DFT results

## Y3TiFe8 [Cm], Zn substituting for Fe (site 2 of 4), 1 in 24
r²SCAN results
remark: doubtful
lattice constant a: 8.877 Å
lattice constant b: 5.123 Å
lattice constant c: 8.919 Å
mean distance from the doped site to its 6 nearest neighbours: 2.674 Å
change in volume per atom: 0.784 %

## ordered Cd₀.₇₅Hg₀.₂₅Se [Pm, monoclinic], substitutional P on the Se site (P_Se) (site 3 of 4), 12.5% P
r²SCAN results
lattice constant a: 7.081 Å
lattice constant b: 4.300 Å
lattice constant c: 7.475 Å
mean distance from the doped site to its 4 nearest neighbours: 2.493 Å
change in volume per atom: -2.030 %

## ordered Ge₀.₅Si₅.₅C [Cm, monoclinic]
r²SCAN results
lattice constant a: 15.85 Å
lattice constant b: 3.629 Å
lattice constant c: 8.951 Å

## Ga₄B₄P₅TeSb₂ [P1, triclinic], middle pair
r²SCAN results
lattice constant a: 7.500 Å
lattice constant b: 8.357 Å
lattice constant c: 9.774 Å
shortest distance between the two Te atoms: 4.057 Å

## Ti₂N₂O [P1, triclinic]
r²SCAN results
lattice constant a: 3.015 Å
lattice constant b: 6.808 Å
lattice constant c: 7.600 Å

## Ta₂HfSi₂ [P4/mbm, tetragonal]
r²SCAN results
lattice constant a: 6.824 Å
lattice constant c: 3.483 Å

## RuSr₂NaO₆ [P2₁/c, monoclinic]
r²SCAN results
lattice constant a: 5.654 Å
lattice constant b: 5.833 Å
lattice constant c: 9.823 Å

## Ga₆Cu₄Y [P6̄m2, hexagonal], substitutional Al on the Ga site (Al_Ga) (12-fold site), 1 in 18
r²SCAN results
lattice constant a: 7.071 Å
lattice constant c: 3.965 Å
mean distance from the doped site to its 12 nearest neighbours: 2.812 Å
change in volume per atom: -0.120 %

## CuCa₂O₃ [Immm, orthorhombic], substitutional Mg on the Ca site (Mg_Ca), 1 in 10
r²SCAN results
lattice constant a: 3.218 Å
lattice constant b: 3.772 Å
lattice constant c: 12.02 Å
mean distance from the doped site to its 7 nearest neighbours: 2.348 Å
change in volume per atom: -1.927 %

## InSbTe₂ [P4/mmm, tetragonal]
r²SCAN results
lattice constant a: 4.453 Å
lattice constant c: 6.239 Å

## ordered RuCl₂.₅Br₀.₅ [Amm2, orthorhombic]
r2SCAN+D3(BJ) results
lattice constant a: 10.58 Å
lattice constant b: 11.30 Å
lattice constant c: 12.42 Å

## SrTe [P6₃/mmc, hexagonal]
HSE results
lattice constant a: 4.655 Å
lattice constant c: 8.099 Å
density: 4.703 g/cm³
mean distance to the nearest neighbour: 3.365 Å
shortest distance between two atoms: 3.365 Å
measured: SrTe (rock-salt, Fm-3m): density = 4.83 g/cm³

## Ti₂CoSe₄, (110) surface slab, about 10 Å thick
GGA-PBEsol results
lattice constant a: 5.999 Å
lattice constant b: 6.683 Å
mean distance to the nearest neighbour: 2.396 Å
height between the outermost atoms: 9.347 Å

## InSiTe₃ [P3̄1m, trigonal], substitutional Sn on the Te site (Sn_Te), 1 in 18
r2SCAN+D3(BJ) results
lattice constant a: 7.083 Å
lattice constant c: 7.165 Å
mean distance from the doped site to its nearest neighbour: 2.686 Å
change in volume per atom: -1.140 %

## Hf₂Ge [I4/mcm, tetragonal], substitutional Mg on the Ge site (Mg_Ge), 1 in 8
r²SCAN results
lattice constant a: 6.634 Å
lattice constant c: 5.287 Å
mean distance from the doped site to its 10 nearest neighbours: 2.842 Å
change in volume per atom: 1.565 %

## WP₂ [Cmc2₁, orthorhombic], substitutional Li on the W site (Li_W), 8.33% Li
r²SCAN results
lattice constant a: 3.171 Å
lattice constant b: 11.23 Å
lattice constant c: 4.999 Å
mean distance from the doped site to its 7 nearest neighbours: 2.532 Å
change in volume per atom: 0.364 %